DFT results

With DFT (r2SCAN), we obtain for UGeSe [P4/nmm, #129] a max. atomic moment of 2.27 μ_B, a volume magnetization μ_0M of 0.00 T, an absolute spin polarisation at the Fermi level of 0.0 % and an energy gain of the FM state over the most stable alternative spin configuration of -7 meV per magnetic atom. When UGeSe (UGeTe type, I4/mmm) is measured, the ordered moment is 0.3 μB (for U).